[SevenNet-l3i5+D3(BJ) (machine-learned potential)] rhombohedral InSe in R3m, no. 160, nanosheet, thickness 1 layer: formation energy from the elements = -0.43 eV per atom